DFT results

crystal; space group; case; functional; remark; result
ordered Cd0.8Zn0.2Te(100) surface; Imm2, orthorhombic; 4.6 Å thick film; DFT-LDA; doubtful: it includes the strain energy of another functional's geometry; E_surf 0.36 J/m2
YInO3; R32, rhombohedral; neutral indium vacancy, simulation box of 30 atoms; r²SCAN; -; "mean radial shift ⟨Δr⟩ of the defect's first neighbours (negative if inward) 0.320 Å; greatest distance moved by any host atom 0.410 Å"